DFT results

Crystal & Symmetry & Case & Functional & Remark & Result \\
\hline
AgBi2O3F(010) slab & P2_1/m & 8.9-Å-thick slab & LDA & - & ionization energy 5.31 eV \\
TaNbMo2S8 & Pmm2 & neutral antisite Ta on the Mo sublattice (site 2 of 2), supercell size: 24 atoms & OFR2 & - & density of states N(E) averaged over approximately EF ± 0.4 eV 0.504 states/eV per atom \\
LuRh2 Laves phase & - & neutral N at an interstitial site, supercell size: 24 atoms & r²SCAN & - & density of states N(E) averaged over approximately EF ± 0.4 eV 0.688 states/eV per atom \\
Mg4YCu2 & R-3m & neutral antisite Y on the Mg sublattice (4-fold site), 28-atom cell, μi = μi(pure element) & LDA & doubtful: it includes the strain energy of another functional's geometry & formation energy E_f 0.42 eV \\
Y3CuAl5 & - & (10-10) slab, thickness t ≈ 12 Å (ordered-cell indices), Lu substitution at the outermost Y sites & GGA-PBEsol & - & computed energy gap 0.00 eV \\
TiAsS4 & P2/m & 2D sheet, 2-layer slab & rev-vdW-DF2 & - & computed energy gap 0.00 eV \\
Ba2ScRuO6 & Fm-3m & neutral native Ba interstitial, 30-atom cell, μi = μi(pure element) & MACE-MPA-0 (machine-learned potential) & not the ground state & formation energy E_f 7.40 eV \\
Ba2AuSe & Cmcm & I on the Se site, substituted fraction x = 1/8 & r²SCAN & - & density of states N(E) averaged over approximately EF ± 0.4 eV 0.603 states/eV per atom \\
Ca2YCu2 & P4/mbm & Mn on the Cu site, substituted fraction x = 1/12 & HSE & doubtful & total spin magnetic moment of the cell 4.388 μ_B \\
Mo3B2 & P4/mbm & - & SCAN+rVV10 & - & density of states N(E) averaged over approximately EF ± 0.4 eV 0.467 states/eV per atom \\
Na2TlInS4 & P2/m & Zn on the Tl site, substituted fraction x = 1/4 & r²SCAN & - & unit-cell edge length a 6.717 Å; cell length b 3.779 Å; c 7.042 Å; average nearest-neighbor distance at the 6-coordinate dopant site 2.587 Å; atomic volume change ΔΩ/Ω0 -1.940 % \\
Cd5ZnSTe5 & P3m1 & neutral Cd vacancy (site 4 of 5), 36-atom cell, from the pure elements & r²SCAN & - & formation energy E_f 3.25 eV \\
MnPt7Si2 & I4/mmm & (100) surface, 3.9 Å film & LDA & not the ground state & density of states N(E) averaged over approximately EF ± 0.2 eV 0.516 states/eV per atom; spin polarisation near the Fermi level -4.83 %; maximum local spin moment 4.144 μ_B \\
Cu2Al2S3Se & C2 & Pb on the Al site, substituted fraction x = 1/8 & LDA & doubtful: it includes the strain energy of another functional's geometry & substitutional energy 2.86 eV \\
TiVO4 & P2_1/m & - & GGA-PBEsol & - & maximum local spin moment 0.708 μ_B \\
Ca4BiTe2I & I4/mmm & - & r²SCAN & - & computed energy gap 1.39 eV \\